First-principles data

According to HSE06+D3(BJ), MoNb₂S₆ (space group Cm, No. 8) has a V/N of 17.5 Å³/atom.